First-principles data

r2SCAN meta-GGA run on TlInGa2Se4 (I422) finished: density = 6.09 g/cm³, energy above competing phases = 58 meV/atom, cohesive energy = 3.17 eV/atom
r2SCAN+rVV10 run on V3Sb (100) covered by CuAl2 (101) finished: work of separation = 3.52 J/m², shortest distance across = 2.54 Å, contact potential = 1.09 eV
r2SCAN+rVV10 run on CaSnF6 (01-12) covered by NbAs (101) (remark: this method failed a lab check: work of separation) finished: work of separation = 0.732 J/m²
r2SCAN+rVV10 with HSE06 band edges run on Ag (100) on top of NaHoS2 (10-14) (remark: this method failed a lab check: a barrier's change between two metals on one substrate; 4f levels left out) finished: electron barrier = 0.743 eV, hole barrier = 2.37 eV
r2SCAN+rVV10 with HSE06 band edges run on Ni (001) on a CaMoO4 (001) (scheelite structure) substrate finished: electron barrier = 0.719 eV
r2SCAN+rVV10 run on Ca4Bi2O (001) covered by TiSi2 (111) [Fddd] (remark: this method failed a lab check: work of separation) finished: work of separation = 0.964 J/m²
r2SCAN meta-GGA run on CdGaON (Pca21) finished: shear modulus = 53 GPa, Young's modulus = 143 GPa
r2SCAN+rVV10 with HSE06 band edges run on Zr (0001) on a Sr-terminated SrHfO3 (010) (orthorhombic perovskite structure) substrate finished: electron barrier = 1.18 eV